Y5AgTe4 (001) surface (I4/m) by r2SCAN+rVV10 -> electron work function 3.20 eV
Y2TiN (001) surface (Immm) by DFT (r2SCAN) -> electron work function 3.00 eV
Ti6C (11-21) surface (P-31m) by DFT (r2SCAN) -> electron work function 3.94 eV
Ag2PbTeS2 (130) surface (Imm2) by r2SCAN+rVV10 -> electron work function 4.74 eV
MoAlGe (F222), (101) surface by DFT (r2SCAN) -> electron work function 4.66 eV
Ti6C5 (C2/m), (10-1) surface by DFT-LDA -> electron work function 4.27 eV
HfNi6Si4 (10-11) surface (R-3m), spin polarization neglected by DFT (PBEsol) -> electron work function 4.96 eV
YZr4Ru5 (10-14) surface (R-3m) by DFT (r2SCAN) -> electron work function 3.65 eV
ScIn2Se4 (R-3m), (0001) surface by rev-vdW-DF2 -> electron work function 4.32 eV
Zr2CO (R-3m), (0001) surface by DFT (r2SCAN) -> electron work function 4.20 eV
B20 CoSi (P213), (110) surface, no spin by DFT (r2SCAN) -> electron work function 5.06 eV [measured: CoSi (P213): work function = 4.87 eV (polycrystal)]
Ti5Si3C (P63/mcm), (21-32) surface by DFT (r2SCAN) -> electron work function 3.69 eV
LiMo2O4 (010) surface (Imma) by r2SCAN+U+rVV10 -> electron work function 3.95 eV
Ca7Au3 (001) surface (Pbca) by DFT (r2SCAN) -> electron work function 2.83 eV
PdAu2Te6 (10-11) surface (P-31m) by optB86b-vdW -> electron work function 5.04 eV
Rh2FeSn (Fm-3m), (110) surface by DFT (r2SCAN) -> electron work function 4.63 eV
A15 Ti3Pd (211) surface by DFT (r2SCAN) -> electron work function 3.62 eV
Zr5Sn3Se (10-11) surface (P63/mcm) by DFT (r2SCAN) -> electron work function 3.78 eV
YCo2GeC (112) surface (Cmcm) by DFT (r2SCAN) -> electron work function 4.04 eV
TaNi5Zn2 (112) surface (I4/mmm), spin polarization neglected by DFT (r2SCAN) -> electron work function 4.52 eV
La5CuAg4 (111) surface (P4/mmm) by DFT (r2SCAN) -> electron work function 2.87 eV
Y5Pb3 (P63/mcm), (0001) surface by DFT (r2SCAN) -> electron work function 2.72 eV
Sc2ZrO (100) surface (Cmmm) by r2SCAN+rVV10 -> electron work function 3.63 eV
CaZnSn (0001) surface (P63/mmc) by DFT (r2SCAN) -> electron work function 1.98 eV
TiNi2Cu (102) surface (Pmmn), spin polarization neglected by r2SCAN+rVV10 -> electron work function 4.55 eV
Sc8C2N3 (111) surface (C2/m) by DFT (r2SCAN) -> electron work function 3.12 eV
Zr3Te2 (001) surface (I4/mmm) by r2SCAN+rVV10 -> electron work function 4.21 eV
Sc2RhIn (110) surface (Fm-3m) by DFT (r2SCAN) -> electron work function 3.83 eV
Sc2Ni5B4 (001) surface (C2/m), spin polarization neglected by DFT (r2SCAN) -> electron work function 3.27 eV
Ta3Pd7Au2 (001) surface (I4/mmm) by DFT (r2SCAN) -> electron work function 3.94 eV
Ta3Mo4 (110) surface (I4/mmm) by DFT (r2SCAN) -> electron work function 4.62 eV
Rh2ZnGa (103) surface (P4/mmm) by DFT (r2SCAN) -> electron work function 4.48 eV